Calculated properties

At the r²SCAN+rVV10 level, a free-standing (011) film of 8 cation layers cut from polar orthorhombic (Pca21) ZrO2 (polar axis c, with 1 × (F⁻ added on the positive face and H⁺ added on the negative face) per 38 Å² cell) (remark: not checked against measurements) shows a layer-averaged cation Bader charge (cation layer 7, numbered from the positive face of the polarisation) of 2.69 e and a layer-averaged cation Bader charge (cation layer 8, numbered from the positive face of the polarisation) of 2.62 e. At the r²SCAN+rVV10 level, a free-standing (100) film of 16 cation layers cut from tetragonal (P42/nmc) Hf0.5Zr0.5O2 (indexed on a 3.6 × 3.6 × 5.2 Å cell, Hf and Zr in alternate planes, bare) (remark: not checked against measurements) shows a mean Bader charge of the cations in cation layer 7, counted inward from the surface and averaged over the two faces of 2.68 e and a mean Bader charge of the cations in cation layer 8, counted inward from the surface and averaged over the two faces of 2.68 e. At the r²SCAN+rVV10 level, an unsupported 8-cation-layer (011) slab cleaved from ferroelectric o-HfO2 (Pca21) (polarization along c, 2 F⁻ adsorbed on the positive surface and 2 O replaced by F on the negative surface per 37 Å² cell) (remark: not checked against measurements; it may have no barrier to the lower form; only metastable) shows a layer-averaged cation Bader charge (cation layer 7, numbered from the positive face of the polarisation) of 2.67 e and a layer-averaged cation Bader charge (cation layer 8, numbered from the positive face of the polarisation) of 2.60 e.